Calculated properties

Q: What does rev-vdW-DF2 give for the reaction Ti(NH3)I3* → TiI3* + NH3* on N/Ti-terminated TiN(100) (remark: the saddle has no imaginary mode on a rigid slab)?
A: The stretched Ti-N bond length in the TS geometry (bond breaking) is 3.58 angstrom, the q_ads(TS), net Bader charge is -0.41 e and the E_ZPE(TS) − E_ZPE(IS) is 0.00 eV.